DFT results

With r²SCAN+rVV10, we obtain for a perovskite SrZrO3 supercell of 8 formula units with 2 Zr replaced by Y and 1 O removed (lowest arrangement found, stress-free, space group Pm, pseudocubic axes a ≤ b ≤ c) (remark: not checked against measurements; includes local shifts around the defects) an average a-axis polar displacement of zirconium atoms of 0.000 angstrom, a mean polar displacement Δ_Zr along b of 0.025 angstrom and an average c-axis polar displacement of zirconium atoms of 0.029 angstrom.